With DD-PBE0 on HSE06 geometries, we obtain for the B_N-H_i associate in h-BN (at the measured lattice, charge 0, spin 1/2, about Cs symmetry, nucleus: B with 1 H at 1.24 Å and 3 B at 1.59 to 1.69 Å, part of the defect and with the most spin) an isotropic ¹¹B hyperfine coupling a of 36.8 MHz, an axial ¹¹B hyperfine coupling b (A∥ = a + 2b) of 32.7 MHz, a quadrupole coupling eQVzz/h of ¹¹B of -3.61 MHz and a net spin on the atom (in its Voronoi cell) of 0.416 electrons.